DFT results

rhombohedral BiAlO3 (R3c), Pb substituting for Al, 1 in 8 by PBEsol -> total magnetization of the cell 0.997 Bohr magnetons, largest on-site spin moment 0.227 Bohr magnetons
aluminum, (0001)-oriented film, about 7 Å thick, with cobalt in place of the outermost aluminum by PBEsol (remark: doubtful) -> net spin moment 0.5 μB/atom